At the r2SCAN+rVV10//rev-vdW-DF2 level, SiF<sub>3</sub>CH<sub>3</sub> on Si-terminated CoSi<sub>2</sub>(111) (remark: the same calculation in rev-vdW-DF2 missed its lab check on binding energies) shows a Gibbs free energy change on adsorption (harmonic) at 200 °C and 10 Pa of 0.83 eV, a Gibbs free energy change on adsorption (harmonic) at 300 °C and 10 Pa of 1.05 eV and a Gibbs free energy change on adsorption (harmonic) at 400 °C and 10 Pa of 1.26 eV.